DFT results

gaseous WOCl3(C2H4) (name: trichloro(ethylene)oxotungsten) was studied in ωB97M-V//ωB97X-D3(BJ) (remark: not checked against measurements), where its adiabatic ionisation energy equals 8.09 eV.
Within r2SCAN+rVV10, a free-standing (101) slab of polar orthorhombic (Pca21) HfO₂ with 12 cation layers (polar axis [001], no adsorbates) (remark: this method missed its lab check; it may have no barrier to the lower form; only metastable) is found to have a percent change in the distance between cation planes 1 and 2 with respect to the bulk (counting from the positively polarized surface) of -25.1 %, a percent change in the distance between cation planes 2 and 3 with respect to the bulk (counting from the positively polarized surface) of 11.7 %, a percent change in the distance between cation planes 3 and 4 with respect to the bulk (counting from the positively polarized surface) of -3.0 %, a percent change in the distance between cation planes 4 and 5 with respect to the bulk (counting from the positively polarized surface) of 1.8 %, a percent change in the distance between cation planes 5 and 6 with respect to the bulk (counting from the positively polarized surface) of 1.0 % and a percent change in the distance between cation planes 6 and 7 with respect to the bulk (counting from the positively polarized surface) of 1.4 %.
Within PBE0-D3(BJ)//ωB97X-D3(BJ), the gas-phase dissociative electron attachment e⁻ + MoF5(NHMe) → MoF4(NHMe)⁻ + F (remark: not checked against measurements) is found to have a thermochemical threshold E_th(0 K) of 0.87 eV.
Within binary-encounter-Bethe (BEB) theory on Hartree-Fock orbitals with an ωB97M-V threshold, gaseous Ir(acac)(CO)2 (name: (acetylacetonato)dicarbonyliridium) (remark: not checked against measurements; Hartree-Fock's electronic state may differ from DFT's) is found to have a rate coefficient for ionization by electron impact (Maxwell–Boltzmann distribution, k_BT_e = 2 eV) of 6.6e-16 m³/s, a rate coefficient for ionization by electron impact (Maxwell–Boltzmann distribution, k_BT_e = 3 eV) of 4.6e-15 m³/s, a rate coefficient for ionization by electron impact (Maxwell–Boltzmann distribution, k_BT_e = 5 eV) of 2.8e-14 m³/s and a rate coefficient for ionization by electron impact (Maxwell–Boltzmann distribution, k_BT_e = 10 eV) of 1.5e-13 m³/s.
the gas-phase dissociation SOCl2 → SCl2 + O was studied in ωB97M-V//ωB97X-D3(BJ) (remark: not checked against measurements), where its bond strength (BDE, 0 K) equals 4.31 eV.
Within HSE06, the complex formed by a substitutional phosphorus impurity at the silicon site and a silicon vacancy defect in zincblende Si₀.₅Ge₀.₅ (#216) (an ordered alloy, charge 0, spin 1/2, about C1 symmetry, nucleus: Si with 4 Ge at 2.39 to 2.42 Å, 5.91 Å from the atom with the most spin) (remark: the ground state is unsure) is found to have a spin density integrated over the atom's Voronoi cell of 0.030 electrons, an atomic s spin population ρ_s (PAW sphere) of 0.002 electrons, a l = 1 component of the spin population in the atom's PAW sphere of 0.012 electrons and an integrated d spin density inside the atomic PAW sphere of 0.001 electrons.
Within transition-state theory on optB88-vdW//r2SCAN+rVV10, the reaction O-H* + MoOF4 → O-MoF4(OH)* on Cu₂O(100) with 5.6 bridging OH/nm² (model of native copper oxide) (surface cell area 1.43 nm², p = 10 Pa) (remark: r2SCAN+rVV10 missed its lab check on sticking probabilities; an electron probably moves on adsorption; with estimated vibrations) is found to have a log10 of the rate constant from the adsorbed state in s⁻¹ at 250 °C of 2.0.
The complex formed by a substitutional aluminum impurity at the silicon site and interstitial copper in alpha-quartz O₂Si (charge +1, spin 1/2, about C1 symmetry, nucleus: Si with 4 O at 1.59 to 1.64 Å, 2.8 Å from the atom with the most spin) was studied in PBEsol on HSE06 geometries, where its spin density integrated over the atom's Voronoi cell equals 0.002 electrons.
Within HSE06, interstitial palladium in sinoite (N₂OSi₂) (remark: a lower state may be missing; less sure for a partly filled d or f shell; the host's gap may be too narrow; this method missed its lab check) is found to have a transition level ε(2+/+) measured from the VBM of 0.47 eV, a transition level ε(2+/+) measured down from the CBM of 6.13 eV, a transition level ε(+/0) measured from the VBM of 2.51 eV, a transition level ε(+/0) measured down from the CBM of 4.09 eV, a transition level ε(0/2-) measured from the VBM of 5.32 eV and a transition level ε(0/2-) measured down from the CBM of 1.27 eV.
A surface Ti atom (bonded to 8 Si, and to Cl and Ta of the adsorbate; level with the adsorbate-free surface's top heavy atom; one of 2 alike) beside intact adsorbed TaCl5 on clean C54-TiSi₂(001) slab (adsorbed at an areal density of 0.64/nm²) was studied in r2SCAN ΔSCF on r2SCAN+rVV10 geometries (remark: its lab check passed, but had no case like this; the thin slab distorts; the surface is metastable, as it has a lower form; its calibration, in a metal, may not carry over; at best metastable, as a reacted form is lower), where its Fermi-referenced Ti 2p3/2 XPS binding energy calibrated to a single measured peak equals 453.97 eV.
A vacancy of In in bixbyite In2O3 (Ia-3) (in its lowest form at each charge) was studied in DD-r2SCAN (remark: not checked against measurements), where its min eig(P_ij), elastic dipole tensor, q = -3, E_F − E_VBM = 0 (positive for expansion) equals 8.3 eV, its intermediate principal value of the force dipole tensor (elastic dipole, positive for dilation of the crystal) in the -3 charge state, E_F at the valence band top equals 8.3 eV and its maximum principal elastic dipole, charge -3, E_F − E_VBM = 0 (positive for expansion) equals 15.5 eV.
gaseous ReMe⁺ (sextet, cation of: methylrhenium) was studied in B2GP-PLYP-D3(BJ)//ωB97X-D3(BJ), where its spin-state splitting E_doublet − E_sextet (electronic energies) equals 0.19 eV.
Within ωB97M(2)//PBE0-D3(BJ), the gas-phase reaction Zr(NEtMe)4 + NH3 → Zr(NH2)(NEtMe)3 + HNEtMe (remark: not checked against measurements) is found to have a heat of reaction at 298 K (ΔH, negative if exothermic) of 2.9 kJ mol⁻¹.
gaseous Ni(NMe2)2 (name: bis(dimethylamido)nickel) was studied in binary-encounter-Bethe (BEB) theory on Hartree-Fock orbitals with an ωB97M-V threshold (remark: not checked against measurements; its ionization threshold is unsure; Hartree-Fock's electronic state may differ from DFT's; a ground state's spin is unsure), where its rate coefficient for ionization by electron impact (Maxwell–Boltzmann distribution, k_BT_e = 2 eV) equals 7.6e-16 m³/s, its rate coefficient for ionization by electron impact (Maxwell–Boltzmann distribution, k_BT_e = 3 eV) equals 4.6e-15 m³/s, its rate coefficient for ionization by electron impact (Maxwell–Boltzmann distribution, k_BT_e = 5 eV) equals 2.5e-14 m³/s and its rate coefficient for ionization by electron impact (Maxwell–Boltzmann distribution, k_BT_e = 10 eV) equals 1.2e-13 m³/s.
Ge–Si bond cleavage in Ge(SiH₃)(OH)₂-SiH₃ (SiGe cluster model) by HF with HCl in aqueous solution (3 extra explicit H2O, [preassociated etchant] = 1 M, associative mechanism) was studied in B3LYP-D4/C-PCM (remark: this method missed its lab check; ωB97M-V's barriers for Ge and SiGe are far above those from measured etch rates), where its Gibbs free energy at 25 °C of the upper point relative to the lower point (points taken from the ωB97M-V barrier) equals 156.4 kJ mol⁻¹.
Within PBEsol, polar orthorhombic (Pca21) ZrO2 with Ba on 3.12% of the cation sites and compensating vacancies on 1.56% of the O sites ((111) film at -3% biaxial strain, one quasi-random Zr31BaO63 cell, single domain, axis 1 the long one and 3 along the polarization as counted from fluorite) (remark: not checked against measurements) is found to have a C11 of 398 GPa, a C22 of 345 GPa, a C33 of 320 GPa, a C23 of 111 GPa, a C13 of 129 GPa and a C12 of 168 GPa.